Computed values

| compound | symmetry | system | experimental value | method | remark | result |
|---|---|---|---|---|---|---|
| PbS | R3m, #160 | - | PbS (cubic, Fm-3m): density 7500 kg/m³ (299 K) | r2SCAN meta-GGA | - | theoretical density 6.178 g/cm³; average nearest-neighbor distance 2.832 angstrom; unit-cell parameter a 4.999 angstrom; cell length c 44.58 angstrom; average nearest-neighbor distance at the 4-coordinate Pb site 2.876 angstrom |
| LaMoO4 | C2/c | - | - | MACE-MPA-0 (machine-learned potential) | without LO-TO splitting | maximum zone-center phonon frequency (no LO-TO splitting) 692 1/cm |
| ZrPt7 | Fm-3m | -3% uniaxial strain along [111] | - | GFN1-xTB (tight binding) | - | ΔE vs. the undeformed cell 2.513 meV atom⁻¹; stress along the uniaxial loading direction (positive for tension) -1.892 GPa |
| FeZn2InN | P4/mmm, #123 | - | - | PET-OMat-S (machine-learned potential) | not the ground state | atomic volume 14.5 Å^3/atom |